Task: estimate the HSE result for Sr3Th2HfP6 (C2/m).
Answer: theoretical min. direct gap 1.04 eV, theoretical band gap in the presence of spin-orbit coupling 0.46 eV and theoretical direct gap Eg,dir with spin-orbit coupling included 0.92 eV